Relaxed structures from a DFT study of P substituting for Ti at the coincidence interface of C54 TiSi2(001) with Ta-terminated WC-type TaN(0001)

They can include metastable forms and reference structures, such as a clean host or a free molecule. Learned potentials proposed many of the starting structures, and made any amorphous part.

A slab (N57PSi84Ta76Ti41), relaxed in r2SCAN with the first 59 atoms held:
259
Lattice="11.873 4.1324 0 2.3153 12.3972 0 0 0 34.83" pbc="T T F"
N 11.844 4.145 13.745
N 8.96 4.377 13.738
N 6.085 4.59 13.733
N 10.556 6.762 13.746
N 7.686 6.989 13.722
N 4.837 7.207 13.717
N 1.982 7.398 13.747
N 12.201 9.172 13.735
N 6.466 9.595 13.705
N 3.54 9.807 13.711
N 9.671 14.342 13.713
N 4.454 2.196 13.775
N 1.575 2.393 13.783
N 3.201 4.788 13.755
N 9.325 9.377 13.777
N 10.945 11.767 13.788
N 8.063 11.978 13.762
N 5.159 12.203 13.761
N 12.563 14.166 13.763
Ta 7.452 3.585 15.12
Ta 4.952 8.907 15.101
Ta 4.6 3.892 15.247
Ta 1.677 4.059 15.21
Ta 11.893 5.793 15.221
Ta 8.993 6.063 15.205
Ta 6.201 6.26 15.228
Ta 3.402 6.442 15.21
Ta 10.73 8.451 15.205
Ta 7.803 8.623 15.22
Ta 2.095 9.028 15.248
Ta 12.369 10.837 15.216
Ta 6.556 11.261 15.179
Ta 3.634 11.432 15.209
Ta 11.091 13.462 15.218
Ta 8.157 13.649 15.183
Ta 2.965 1.464 15.34
Ta 9.436 11.041 15.331
Ta 12.641 15.888 15.252
Si 10.111 5.504 17.448
Si 2.297 7.098 17.423
Si 11.968 9.564 17.449
Si 7.32 9.838 17.435
Si 5.025 10.939 17.399
Si 9.688 13.972 17.405
Si 5.088 2.686 17.46
Si 5.08 5.472 17.479
Si 7.348 7.04 17.46
Si 12.4 7.008 17.458
Ti 7.539 4.386 17.619
Ti 4.884 8.118 17.614
Si 2.646 9.87 17.597
Si 12.076 15.005 17.581
Ti 2.792 4.176 17.679
Ti 9.619 8.371 17.657
Ti 11.904 12.332 17.666
Ti 2.766 12.532 17.655
Ti 7.364 12.45 17.655
Si 2.771 1.491 17.88
Si 9.625 11.016 17.877
Ta 2.973 1.469 6.51
Ta 7.47 3.642 6.503
Ta 4.588 3.86 6.507
Ta 1.707 4.078 6.51
Ta 11.966 5.819 6.509
Ta 9.086 6.036 6.504
Ta 6.204 6.253 6.501
Ta 3.323 6.47 6.504
Ta 10.701 8.429 6.508
Ta 7.821 8.647 6.503
Ta 4.939 8.864 6.5
Ta 2.058 9.081 6.504
Ta 12.316 10.82 6.508
Ta 9.436 11.039 6.509
Ta 6.555 11.258 6.506
Ta 3.674 11.475 6.506
Ta 11.05 13.43 6.507
Ta 8.169 13.648 6.508
Ta 12.666 15.823 6.506
N 4.471 2.192 7.983
N 1.591 2.411 7.985
N 11.849 4.152 7.981
N 8.969 4.368 7.977
N 6.086 4.585 7.977
N 3.206 4.802 7.981
N 10.585 6.762 7.981
N 7.704 6.979 7.975
N 4.822 7.195 7.974
N 1.941 7.413 7.979
N 12.2 9.153 7.983
N 9.32 9.373 7.981
N 6.439 9.59 7.975
N 3.556 9.807 7.976
N 10.934 11.763 7.983
N 8.055 11.981 7.982
N 5.172 12.2 7.981
N 12.549 14.155 7.979
N 9.668 14.371 7.98
Ta 2.971 1.469 9.411
Ta 7.468 3.642 9.397
Ta 4.586 3.858 9.404
Ta 1.706 4.077 9.408
Ta 11.964 5.819 9.407
Ta 9.084 6.036 9.399
Ta 6.204 6.253 9.395
Ta 3.322 6.469 9.399
Ta 10.7 8.429 9.405
Ta 7.821 8.647 9.398
Ta 4.939 8.864 9.392
Ta 2.057 9.08 9.4
Ta 12.316 10.82 9.406
Ta 9.436 11.039 9.409
Ta 6.554 11.258 9.401
Ta 3.672 11.475 9.402
Ta 11.05 13.429 9.404
Ta 8.168 13.647 9.404
Ta 12.665 15.823 9.402
N 4.823 7.195 10.845
N 6.442 9.592 10.847
N 3.555 9.808 10.849
N 4.466 2.191 10.867
N 1.59 2.408 10.869
N 11.846 4.152 10.86
N 8.968 4.368 10.852
N 6.084 4.584 10.852
N 3.205 4.799 10.859
N 10.582 6.762 10.859
N 7.703 6.98 10.851
N 1.944 7.412 10.858
N 12.2 9.154 10.862
N 9.322 9.376 10.861
N 10.935 11.762 10.865
N 8.057 11.98 10.861
N 5.171 12.204 10.863
N 12.551 14.155 10.859
N 9.668 14.368 10.855
Ta 2.965 1.468 12.334
Ta 7.467 3.639 12.291
Ta 4.583 3.855 12.313
Ta 1.704 4.075 12.317
Ta 11.957 5.819 12.316
Ta 9.082 6.037 12.303
Ta 6.201 6.252 12.294
Ta 3.327 6.464 12.304
Ta 10.699 8.433 12.312
Ta 7.825 8.654 12.299
Ta 4.942 8.866 12.281
Ta 2.059 9.081 12.308
Ta 12.321 10.821 12.314
Ta 9.443 11.039 12.332
Ta 6.557 11.261 12.303
Ta 3.67 11.477 12.304
Ta 11.054 13.424 12.311
Ta 8.168 13.643 12.307
Ta 12.662 15.821 12.311
Ti 3.795 6.25 19.618
Ti 8.617 6.26 19.617
Si 8.686 3.511 19.702
Si 10.973 4.838 19.713
Si 1.404 4.88 19.688
Si 6.183 4.854 19.694
Si 11.004 7.63 19.677
Si 6.235 7.657 19.7
Si 3.723 8.986 19.707
Ti 6.154 10.377 19.706
Si 13.295 11.799 19.717
Ti 8.562 14.522 19.716
Ti 1.46 2.146 19.795
Si 3.913 3.477 19.784
Si 8.485 9.03 19.782
Ti 10.945 10.355 19.797
Si 3.85 11.775 19.792
Si 8.534 11.787 19.838
Si 6.189 13.106 19.835
Si 10.864 13.122 19.803
Ti 13.296 14.516 19.764
Si 3.788 4.883 21.845
Si 8.552 4.879 21.822
Si 3.86 7.625 21.828
Si 8.613 7.631 21.846
Si 1.46 0.726 21.886
Ti 3.862 2.125 21.923
Si 6.275 3.534 21.863
Si 1.499 3.551 21.882
Ti 6.196 6.25 21.864
Ti 1.434 6.254 21.859
Ti 10.963 6.255 21.85
Si 6.126 8.968 21.866
Si 10.894 8.957 21.893
Ti 3.808 10.354 21.883
Ti 8.546 10.378 21.94
Si 6.196 11.748 21.914
Si 10.949 11.772 21.897
Si 13.275 13.121 21.859
Si 8.506 13.151 21.913
Ti 10.913 14.545 21.879
Si 13.323 15.909 21.858
Si 0.301 1.459 23.961
Si 2.603 2.816 23.997
Si 7.356 2.796 24.034
Ti 5.022 4.193 23.984
Ti 9.787 4.189 23.964
Si 7.431 5.529 23.989
Si 2.676 5.587 23.987
Si 9.732 6.939 24.011
Si 4.981 6.955 24.035
Ti 2.62 8.299 23.968
Ti 7.385 8.321 23.986
Ti 12.146 8.328 24.008
Si 12.09 11.043 23.995
Si 2.577 11.055 23.95
Ti 9.731 12.446 24.006
Ti 4.965 12.451 24.023
Si 12.144 13.823 23.96
Si 5.039 9.688 24.051
Si 9.787 9.688 24.06
Si 7.327 11.112 24.05
Si 7.396 13.838 24.079
Si 7.454 6.885 26.036
Si 4.801 2.83 26.115
Si 9.865 5.525 26.087
Si 4.91 5.561 26.106
Si 12.136 6.927 26.122
Si 2.579 6.967 26.139
Si 2.62 9.708 26.069
Si 7.317 9.751 26.085
Si 9.835 11.09 26.128
Ti 2.605 12.443 26.054
Ti 12.135 12.46 26.12
Si 9.952 13.805 26.106
Si 12.056 15.179 26.089
Si 2.698 1.479 26.153
Ti 2.629 4.196 26.159
Ti 7.416 4.186 26.236
Si 12.189 9.682 26.156
Si 4.899 11.089 26.157
Ti 5.078 8.295 26.302
Ti 9.697 8.326 26.262
Ti 7.339 12.434 26.294
P 8.549 14.526 27.678
Si 6.235 6.075 28.012
Si 8.561 10.645 28.078
Ti 8.738 6.195 28.187
Si 11.115 7.604 28.224
Si 7.528 8.346 28.203
Si 3.563 9.095 28.241
Ti 13.275 14.521 28.211
Ti 1.435 2.11 28.282
Si 8.975 3.629 28.276
Si 11.065 4.862 28.265
Ti 3.717 6.252 28.289
Si 1.491 7.689 28.32
Ti 6.021 10.382 28.287
Ti 11.053 10.406 28.281
Si 3.627 11.767 28.321
Si 5.73 12.972 28.341
Si 1.336 4.812 28.368
Si 11.288 12.899 28.584
Si 3.405 3.749 28.669
Si 5.313 8.053 29.279

A slab (N57PSi84Ta76Ti41), relaxed in r2SCAN with the first 59 atoms held:
259
Lattice="11.873 4.1324 0 2.3153 12.3972 0 0 0 34.83" pbc="T T F"
N 11.844 4.145 13.745
N 8.96 4.377 13.738
N 6.085 4.59 13.733
N 10.556 6.762 13.746
N 7.686 6.989 13.722
N 4.837 7.207 13.717
N 1.982 7.398 13.747
N 12.201 9.172 13.735
N 6.466 9.595 13.705
N 3.54 9.807 13.711
N 9.671 14.342 13.713
N 4.454 2.196 13.775
N 1.575 2.393 13.783
N 3.201 4.788 13.755
N 9.325 9.377 13.777
N 10.945 11.767 13.788
N 8.063 11.978 13.762
N 5.159 12.203 13.761
N 12.563 14.166 13.763
Ta 7.452 3.585 15.12
Ta 4.952 8.907 15.101
Ta 4.6 3.892 15.247
Ta 1.677 4.059 15.21
Ta 11.893 5.793 15.221
Ta 8.993 6.063 15.205
Ta 6.201 6.26 15.228
Ta 3.402 6.442 15.21
Ta 10.73 8.451 15.205
Ta 7.803 8.623 15.22
Ta 2.095 9.028 15.248
Ta 12.369 10.837 15.216
Ta 6.556 11.261 15.179
Ta 3.634 11.432 15.209
Ta 11.091 13.462 15.218
Ta 8.157 13.649 15.183
Ta 2.965 1.464 15.34
Ta 9.436 11.041 15.331
Ta 12.641 15.888 15.252
Si 10.111 5.504 17.448
Si 2.297 7.098 17.423
Si 11.968 9.564 17.449
Si 7.32 9.838 17.435
Si 5.025 10.939 17.399
Si 9.688 13.972 17.405
Si 5.088 2.686 17.46
Si 5.08 5.472 17.479
Si 7.348 7.04 17.46
Si 12.4 7.008 17.458
Ti 7.539 4.386 17.619
Ti 4.884 8.118 17.614
Si 2.646 9.87 17.597
Si 12.076 15.005 17.581
Ti 2.792 4.176 17.679
Ti 9.619 8.371 17.657
Ti 11.904 12.332 17.666
Ti 2.766 12.532 17.655
Ti 7.364 12.45 17.655
Si 2.771 1.491 17.88
Si 9.625 11.016 17.877
Ta 2.973 1.469 6.51
Ta 7.47 3.642 6.503
Ta 4.588 3.86 6.507
Ta 1.707 4.078 6.51
Ta 11.966 5.819 6.509
Ta 9.086 6.036 6.504
Ta 6.204 6.253 6.501
Ta 3.323 6.47 6.504
Ta 10.701 8.429 6.508
Ta 7.821 8.647 6.503
Ta 4.939 8.864 6.5
Ta 2.058 9.081 6.504
Ta 12.316 10.82 6.508
Ta 9.436 11.039 6.509
Ta 6.555 11.258 6.506
Ta 3.674 11.475 6.506
Ta 11.05 13.43 6.507
Ta 8.169 13.648 6.508
Ta 12.666 15.823 6.506
N 4.471 2.192 7.983
N 1.591 2.411 7.985
N 11.849 4.152 7.981
N 8.969 4.368 7.977
N 6.086 4.585 7.976
N 3.206 4.802 7.981
N 10.585 6.762 7.981
N 7.704 6.979 7.975
N 4.822 7.195 7.974
N 1.941 7.413 7.979
N 12.2 9.153 7.983
N 9.32 9.373 7.981
N 6.439 9.59 7.975
N 3.556 9.807 7.976
N 10.934 11.763 7.983
N 8.055 11.981 7.982
N 5.172 12.2 7.981
N 12.549 14.155 7.98
N 9.668 14.371 7.98
Ta 2.971 1.469 9.411
Ta 7.468 3.642 9.397
Ta 4.586 3.858 9.404
Ta 1.706 4.077 9.408
Ta 11.964 5.819 9.407
Ta 9.084 6.036 9.399
Ta 6.204 6.253 9.395
Ta 3.322 6.469 9.399
Ta 10.7 8.429 9.405
Ta 7.821 8.647 9.398
Ta 4.939 8.864 9.392
Ta 2.057 9.08 9.4
Ta 12.316 10.82 9.406
Ta 9.436 11.039 9.409
Ta 6.554 11.258 9.401
Ta 3.672 11.475 9.402
Ta 11.05 13.429 9.404
Ta 8.168 13.647 9.404
Ta 12.665 15.823 9.402
N 4.823 7.195 10.845
N 6.442 9.592 10.847
N 3.555 9.808 10.849
N 4.466 2.191 10.867
N 1.59 2.409 10.869
N 11.846 4.152 10.86
N 8.968 4.368 10.852
N 6.084 4.584 10.852
N 3.205 4.799 10.859
N 10.582 6.762 10.859
N 7.703 6.98 10.851
N 1.944 7.412 10.858
N 12.2 9.154 10.862
N 9.322 9.376 10.861
N 10.935 11.761 10.865
N 8.057 11.98 10.861
N 5.171 12.204 10.863
N 12.551 14.155 10.86
N 9.668 14.368 10.855
Ta 2.965 1.468 12.335
Ta 7.466 3.639 12.291
Ta 4.583 3.855 12.313
Ta 1.704 4.075 12.317
Ta 11.957 5.819 12.316
Ta 9.082 6.037 12.303
Ta 6.201 6.252 12.294
Ta 3.327 6.464 12.304
Ta 10.699 8.433 12.312
Ta 7.825 8.654 12.299
Ta 4.942 8.866 12.281
Ta 2.059 9.081 12.308
Ta 12.321 10.821 12.314
Ta 9.443 11.039 12.332
Ta 6.557 11.261 12.303
Ta 3.67 11.477 12.304
Ta 11.054 13.424 12.311
Ta 8.168 13.643 12.307
Ta 12.662 15.821 12.311
Ti 3.795 6.25 19.626
Ti 8.614 6.255 19.604
Si 8.678 3.504 19.698
Si 6.184 4.849 19.683
Si 10.966 4.833 19.717
Si 1.404 4.876 19.706
Si 11.001 7.622 19.672
Si 6.233 7.66 19.693
Si 3.721 8.99 19.715
Ti 6.151 10.377 19.697
Si 13.295 11.795 19.731
Ti 8.56 14.517 19.704
Ti 1.459 2.142 19.808
Si 3.916 3.474 19.782
Si 8.484 9.033 19.763
Ti 10.945 10.352 19.796
Si 3.853 11.771 19.803
Si 8.528 11.789 19.827
Si 6.187 13.102 19.835
Si 10.855 13.114 19.803
Ti 13.293 14.512 19.779
Si 6.261 3.526 21.844
Si 3.79 4.874 21.849
Si 8.549 4.878 21.8
Ti 6.182 6.255 21.838
Si 3.849 7.627 21.845
Si 8.604 7.627 21.811
Si 1.446 0.718 21.904
Ti 3.846 2.126 21.922
Si 1.516 3.545 21.899
Ti 1.43 6.248 21.892
Ti 10.978 6.247 21.853
Si 6.113 8.971 21.85
Si 10.896 8.955 21.892
Ti 3.792 10.358 21.909
Ti 8.542 10.372 21.909
Si 6.197 11.739 21.91
Si 10.953 11.771 21.898
Si 8.516 13.148 21.896
Si 13.264 13.119 21.895
Ti 10.928 14.535 21.875
Si 13.321 15.909 21.88
Si 7.418 5.584 23.924
Si 9.725 6.938 23.946
Si 0.319 1.448 24.04
Si 7.368 2.782 23.953
Ti 5.031 4.183 23.993
Ti 9.754 4.192 23.965
Si 2.673 5.52 24.016
Si 4.962 6.935 24.03
Ti 2.624 8.302 23.995
Ti 7.388 8.324 23.959
Ti 12.139 8.319 24.006
Si 9.797 9.713 24.002
Si 7.324 11.044 24.024
Si 2.568 11.112 24.014
Ti 4.974 12.441 24.017
Ti 9.724 12.435 24.007
Si 7.382 13.818 24.011
Si 12.136 13.821 24.023
Si 2.594 2.794 24.069
Si 5.021 9.669 24.057
Si 12.099 11.07 24.054
Ti 7.399 4.193 26.04
Si 2.54 9.746 26.045
Si 2.885 1.416 26.126
Si 4.988 2.769 26.144
Si 5.101 5.539 26.136
Si 9.822 5.59 26.087
Si 2.68 6.87 26.076
Si 7.371 6.92 26.061
Si 11.924 6.96 26.108
Ti 9.737 8.301 26.121
Si 7.417 9.657 26.148
Si 12.032 9.674 26.123
Si 5.092 11.066 26.127
Si 9.74 13.839 26.12
Si 12.01 15.242 26.09
Si 9.676 11.081 26.16
Ti 7.368 12.44 26.175
Ti 2.584 12.45 26.244
Ti 2.658 4.201 26.281
Ti 4.916 8.329 26.305
Ti 12.173 12.436 26.258
P 1.452 2.117 27.687
Si 3.76 10.55 28.028
Si 1.44 5.982 28.07
Ti 8.593 6.242 28.207
Si 6.44 7.535 28.239
Si 2.474 8.28 28.199
Si 10.756 13.158 28.221
Ti 13.129 14.564 28.19
Si 8.484 3.508 28.261
Si 4.264 3.662 28.338
Si 10.575 4.736 28.276
Si 6.37 4.861 28.304
Ti 3.98 6.244 28.276
Si 8.51 8.939 28.324
Ti 6.283 10.376 28.3
Ti 10.822 10.353 28.28
Ti 8.559 14.521 28.276
Si 8.665 11.815 28.38
Si 10.582 7.86 28.585
Si 6.6 12.878 28.686
Si 4.687 8.568 29.28

A slab (N57Si84Ta76Ti42), relaxed in r2SCAN with the first 59 atoms held:
259
Lattice="11.873 4.1324 0 2.3153 12.3972 0 0 0 34.83" pbc="T T F"
N 11.844 4.145 13.745
N 8.96 4.377 13.738
N 6.085 4.59 13.733
N 10.556 6.762 13.746
N 7.686 6.989 13.722
N 4.837 7.207 13.717
N 1.982 7.398 13.747
N 12.201 9.172 13.735
N 6.466 9.595 13.705
N 3.54 9.807 13.711
N 9.671 14.342 13.713
N 4.454 2.196 13.775
N 1.575 2.393 13.783
N 3.201 4.788 13.755
N 9.325 9.377 13.777
N 10.945 11.767 13.788
N 8.063 11.978 13.762
N 5.159 12.203 13.761
N 12.563 14.166 13.763
Ta 7.452 3.585 15.12
Ta 4.952 8.907 15.101
Ta 4.6 3.892 15.247
Ta 1.677 4.059 15.21
Ta 11.893 5.793 15.221
Ta 8.993 6.063 15.205
Ta 6.201 6.26 15.228
Ta 3.402 6.442 15.21
Ta 10.73 8.451 15.205
Ta 7.803 8.623 15.22
Ta 2.095 9.028 15.248
Ta 12.369 10.837 15.216
Ta 6.556 11.261 15.179
Ta 3.634 11.432 15.209
Ta 11.091 13.462 15.218
Ta 8.157 13.649 15.183
Ta 2.965 1.464 15.34
Ta 9.436 11.041 15.331
Ta 12.641 15.888 15.252
Si 10.111 5.504 17.448
Si 2.297 7.098 17.423
Si 11.968 9.564 17.449
Si 7.32 9.838 17.435
Si 5.025 10.939 17.399
Si 9.688 13.972 17.405
Si 5.088 2.686 17.46
Si 5.08 5.472 17.479
Si 7.348 7.04 17.46
Si 12.4 7.008 17.458
Ti 7.539 4.386 17.619
Ti 4.884 8.118 17.614
Si 2.646 9.87 17.597
Si 12.076 15.005 17.581
Ti 2.792 4.176 17.679
Ti 9.619 8.371 17.657
Ti 11.904 12.332 17.666
Ti 2.766 12.532 17.655
Ti 7.364 12.45 17.655
Si 2.771 1.491 17.88
Si 9.625 11.016 17.877
Ta 2.973 1.469 6.51
Ta 7.47 3.642 6.503
Ta 4.588 3.86 6.507
Ta 1.707 4.078 6.51
Ta 11.966 5.819 6.509
Ta 9.086 6.036 6.504
Ta 6.204 6.253 6.501
Ta 3.323 6.47 6.504
Ta 10.701 8.429 6.508
Ta 7.821 8.647 6.503
Ta 4.939 8.864 6.5
Ta 2.058 9.081 6.504
Ta 12.316 10.82 6.508
Ta 9.436 11.039 6.509
Ta 6.555 11.258 6.506
Ta 3.674 11.475 6.506
Ta 11.05 13.43 6.507
Ta 8.169 13.648 6.508
Ta 12.666 15.823 6.506
N 4.471 2.192 7.983
N 1.591 2.411 7.985
N 11.849 4.152 7.981
N 8.969 4.368 7.977
N 6.086 4.585 7.976
N 3.206 4.802 7.981
N 10.585 6.762 7.981
N 7.704 6.979 7.975
N 4.822 7.195 7.974
N 1.941 7.413 7.979
N 12.2 9.153 7.983
N 9.32 9.373 7.981
N 6.439 9.59 7.975
N 3.556 9.807 7.976
N 10.934 11.763 7.983
N 8.055 11.981 7.982
N 5.172 12.2 7.981
N 12.549 14.155 7.979
N 9.668 14.371 7.98
Ta 2.971 1.469 9.411
Ta 7.468 3.642 9.397
Ta 4.586 3.859 9.404
Ta 1.706 4.077 9.408
Ta 11.964 5.819 9.407
Ta 9.084 6.036 9.399
Ta 6.204 6.253 9.395
Ta 3.322 6.469 9.399
Ta 10.7 8.429 9.405
Ta 7.821 8.647 9.398
Ta 4.939 8.864 9.392
Ta 2.058 9.08 9.4
Ta 12.316 10.82 9.406
Ta 9.436 11.039 9.409
Ta 6.554 11.258 9.401
Ta 3.672 11.475 9.402
Ta 11.05 13.429 9.404
Ta 8.168 13.647 9.404
Ta 12.665 15.823 9.402
N 4.823 7.195 10.845
N 6.442 9.592 10.847
N 3.555 9.808 10.849
N 4.466 2.191 10.867
N 1.59 2.409 10.869
N 11.846 4.152 10.86
N 8.968 4.368 10.852
N 6.084 4.584 10.852
N 3.205 4.799 10.859
N 10.582 6.762 10.859
N 7.703 6.98 10.851
N 1.944 7.412 10.858
N 12.2 9.154 10.862
N 9.322 9.376 10.861
N 10.935 11.761 10.864
N 8.057 11.98 10.861
N 5.171 12.204 10.863
N 12.551 14.155 10.859
N 9.668 14.368 10.854
Ta 2.965 1.468 12.335
Ta 7.467 3.639 12.291
Ta 4.583 3.856 12.313
Ta 1.704 4.075 12.317
Ta 11.957 5.819 12.316
Ta 9.082 6.037 12.303
Ta 6.201 6.252 12.294
Ta 3.327 6.464 12.304
Ta 10.699 8.433 12.312
Ta 7.825 8.654 12.299
Ta 4.942 8.866 12.281
Ta 2.059 9.081 12.308
Ta 12.321 10.821 12.314
Ta 9.443 11.039 12.332
Ta 6.557 11.261 12.303
Ta 3.67 11.477 12.304
Ta 11.054 13.424 12.311
Ta 8.168 13.643 12.307
Ta 12.662 15.821 12.311
Ti 3.797 6.254 19.623
Ti 8.616 6.258 19.605
Si 8.679 3.505 19.697
Si 10.968 4.834 19.715
Si 1.408 4.879 19.7
Si 6.186 4.852 19.683
Si 11.001 7.624 19.672
Si 6.236 7.665 19.694
Si 3.723 8.991 19.713
Ti 6.154 10.381 19.704
Si 13.296 11.801 19.728
Ti 8.56 14.519 19.705
Ti 1.46 2.143 19.808
Si 3.915 3.476 19.783
Si 8.489 9.034 19.768
Ti 10.946 10.356 19.797
Si 3.853 11.777 19.804
Si 8.532 11.795 19.83
Si 6.186 13.104 19.838
Si 10.856 13.117 19.802
Ti 13.294 14.513 19.776
Si 6.263 3.528 21.841
Si 3.788 4.882 21.84
Si 8.555 4.88 21.797
Ti 6.184 6.256 21.836
Si 3.853 7.631 21.842
Si 8.605 7.628 21.818
Si 1.451 0.721 21.912
Ti 3.851 2.127 21.929
Si 1.514 3.547 21.903
Ti 10.981 6.247 21.852
Ti 1.429 6.258 21.877
Si 6.116 8.972 21.859
Si 10.906 8.954 21.886
Ti 3.8 10.355 21.901
Ti 8.54 10.378 21.913
Si 6.199 11.743 21.922
Si 10.952 11.775 21.899
Si 13.268 13.119 21.892
Si 8.512 13.154 21.904
Ti 10.932 14.536 21.876
Si 13.328 15.908 21.872
Si 7.365 2.782 23.949
Si 7.423 5.579 23.917
Si 9.74 6.93 23.947
Si 0.309 1.454 24.039
Si 2.602 2.811 24.049
Ti 5.027 4.194 23.976
Ti 9.765 4.185 23.954
Si 2.671 5.542 23.991
Si 4.967 6.943 24.034
Ti 2.629 8.305 23.995
Ti 7.394 8.327 23.972
Ti 12.135 8.319 24.012
Si 9.803 9.714 23.981
Si 7.324 11.047 24.045
Si 2.579 11.101 23.993
Si 12.11 11.076 24.049
Ti 9.73 12.441 24.012
Ti 4.973 12.453 24.034
Si 7.369 13.816 24.034
Si 12.141 13.822 24.027
Si 5.027 9.678 24.059
Ti 7.408 4.189 26.035
Si 5.004 2.809 26.112
Si 5.116 5.541 26.136
Si 9.808 5.567 26.068
Si 2.702 6.886 26.081
Si 7.374 6.898 26.059
Ti 9.746 8.3 26.083
Si 2.541 9.749 26.052
Si 12.042 9.675 26.109
Si 5.1 11.083 26.126
Si 9.728 11.057 26.134
Si 9.756 13.844 26.114
Si 12.012 15.243 26.097
Si 2.656 1.442 26.2
Ti 2.639 4.22 26.228
Si 12.106 6.972 26.184
Si 7.427 9.643 26.175
Ti 2.607 12.431 26.194
Ti 7.359 12.451 26.218
Ti 4.931 8.337 26.319
Ti 12.182 12.438 26.263
Si 3.785 10.586 28.035
Si 1.463 5.975 28.056
Si 3.975 3.383 28.235
Si 8.477 3.508 28.25
Si 10.914 5.052 28.176
Ti 8.596 6.18 28.198
Si 6.481 7.54 28.237
Si 2.505 8.31 28.181
Si 10.771 13.197 28.238
Ti 8.494 14.445 28.221
Ti 13.141 14.632 28.201
Ti 1.451 2.277 28.275
Si 6.3 4.717 28.276
Ti 4.019 6.222 28.285
Si 10.906 7.646 28.303
Si 8.611 8.864 28.296
Ti 10.839 10.288 28.288
Ti 6.318 10.411 28.311
Si 8.736 11.745 28.254
Si 5.89 13.137 28.332
Si 4.719 8.589 29.256
